Task: estimate the hybrid DFT (HSE06) result for an added N atom (bonded to 4 Al at 1.78 to 2.14 Å; 5.3 Å into the amorphous Al2O3 from the interface) at an O vacancy with added N (charge -1; 5.3 Å into the amorphous Al2O3 from the interface) in a stack of a-Al₂O₃/a-InGaZn₄O₇ stack (remark: one small model of the interface).
Answer: intrinsic-atomic-orbital (IAO) charge of N (ground state) -1.14 e

Q: What does hybrid DFT (HSE06) give for an added N atom (bonded to 4 Si at 1.76 to 1.96 Å; 2.3 Å into the 4H-SiC from the interface) at N on C's site with added H (charge +2; 0.5 Å into the 4H-SiC from the interface) in a stack of SiO₂ film on (112̄0)-oriented 4H-SiC (remark: one small model of the interface)?
A: The intrinsic-atomic-orbital (IAO) charge of N (ground state) is -0.94 e.

Task: estimate the hybrid DFT (HSE06) result for an N atom (bonded to 1 H at 1.00 Å and 3 Ga at 1.95 Å; bonded to the added H; 1.2 Å into the Al0.25Ga0.75N from the interface at the Ga face (0001) of GaN) at interstitial H (charge +1; 0.2 Å into the Al0.25Ga0.75N from the interface at the Ga face (0001) of GaN) in a stack of coherent epitaxial film of Al₀.₂₅Ga₀.₇₅N on the (0001) surface of GaN (remark: one small model of the interface; the alloy is an ordered stand-in).
Answer: intrinsic-atomic-orbital (IAO) charge of N (ground state) -0.79 e

Q: What does hybrid DFT (HSE06) give for an added N atom (bonded to 2 O at 1.22 to 1.27 Å with an angle of 112°; 4.8 Å into the amorphous In2O3 from the interface) at an O vacancy with 2 N in place of 2 O beside it (charge +6; 1.3 Å into the amorphous In2O3 from the interface) in a stack of amorphous HfO2 on amorphous In2O3 (remark: one small model of the interface; includes a wider rearrangement of the stack; an unsure alignment; atoms move off their sites)?
A: The intrinsic-atomic-orbital (IAO) charge of N (ground state) is 0.37 e.

Task: estimate the hybrid DFT (HSE06) result for an N atom (bonded to 2 Si at 1.61 to 1.64 Å with an angle of 117°; 0.0 Å from the defect's centre; 4.4 Å into the amorphous Si3N4 from the interface) at an N dangling bond (backed by two Si) (charge -1; 4.4 Å into the amorphous Si3N4 from the interface) in a stack of SiO₂-covered Si₃N₄ (remark: one small model of the interface).
Answer: intrinsic-atomic-orbital (IAO) charge of N (ground state) -1.17 e